First-principles data

Q: What does r²SCAN+rVV10 give for BeHg3Te4 (I-42m, No. 121)?
A: The ΔH_f is -0.23 eV/atom.

Q: What does DFT-r2SCAN give for SnPtSi (R-3m, No. 166)?
A: The ΔH_f is -0.43 eV/atom.

Q: What does DFT-HSE06 give for GaBiO3 (R3c, No. 161)?
A: The computed band gap is 4.44 eV.

Q: What does DFT-HSE06 give for WSb3C8N8H20F24 (P1)?
A: The computed band gap is 2.22 eV.

Task: estimate the DFT-r2SCAN result for ordered Ba0.25Sr0.75ZrO3 (P4/mmm, No. 123).
Answer: mass density 5.51 g/cm³, formation energy with respect to competing phases 38 meV/atom and cohesive energy per atom 6.77 eV/atom

Task: estimate the r²SCAN+rVV10 result for GaLa3O6 (Cmc21, No. 36).
Answer: mass density 6.18 g/cm³, formation energy with respect to competing phases 2 meV/atom and cohesive energy per atom 6.67 eV/atom

Task: estimate the DFT-r2SCAN result for the (10-12) surface of Zr10Ga3Sb3 (P-62m).
Answer: workfunction 3.91 eV

Task: estimate the DFT-r2SCAN result for the (201) surface of SrCaN2 (C2/m).
Answer: specific surface energy 0.61 J/m^2

Task: estimate the HSE06+TS (on r²SCAN+rVV10's structures) result for 2H-niobium diselenide (scheme: MBD-FI, parts: layers).
Answer: HSE06 exfoliation energy E_exf with TS dispersion correction 32.36 meV/Å²

Q: What does DFT-r2SCAN give for the RhMnGe (112) surface (Pnma, No. 62)?
A: The workfunction is 4.59 eV.

Q: What does DFT-r2SCAN give for AlInSe3 (P61, No. 169)?
A: The net magnetic moment μ is 0.00 μB/atom.

Task: estimate the r²SCAN+rVV10 result for the (211) surface of GaAlSb2 (I-42d).
Answer: specific surface energy 0.79 J/m^2

Task: estimate the DFT-HSE06 result for AlCdSbTe (Pmn21, No. 31).
Answer: computed minimum direct energy gap 1.84 eV

Task: estimate the DFT-r2SCAN result for the W2Ta3 (107) surface (I4/mmm, No. 139).
Answer: workfunction 4.49 eV

Task: estimate the DFT-r2SCAN result for Ru15VB24 (P3m1, No. 156).
Answer: G-modulus 196 GPa and Young's modulus (Y) 485 GPa

Task: estimate the DFT-HSE06 result for Mo7SiS16 (Cm, No. 8).
Answer: computed electronic band gap E_g with SOC included 0.31 eV

Task: estimate the DFT-r2SCAN result for NbNdCa2O6 (Pc, No. 7).
Answer: G-modulus 68 GPa and Young's modulus (Y) 176 GPa

Q: What does DFT-r2SCAN give for the Rh4NiY2B4 (010) surface (Fmmm, No. 69) (nonmagnetic calculation)?
A: The workfunction is 3.26 eV.

Task: estimate the DFT-HSE06 result for Ge3SiTe4 (Pmn21).
Answer: computed band gap 0.48 eV

Q: What does rev-vdW-DF2 give for Pt11SeS24 (R-3) (no spin)?
A: The volume is 18.5 Å³/atom.

Q: What does r²SCAN+rVV10 give for BiSc2Se (P63/mmc, No. 194)?
A: The volume is 23.3 Å³/atom.

Task: estimate the DFT-r2SCAN result for MoGeAs (C2/m, No. 12).
Answer: G-modulus 102 GPa and Young's modulus (Y) 250 GPa

Task: estimate the DFT-HSE06 result for β-hafnium molybdate.
Answer: computed minimum direct energy gap 4.46 eV

Task: estimate the the study of adsorption in HSE06 (starting from r²SCAN's structures) result for the Hf4BN2 (001) surface (C2/m, No. 12).
Answer: hydrogen adsorption energy calculated with the HSE06 hybrid functional -1.484 eV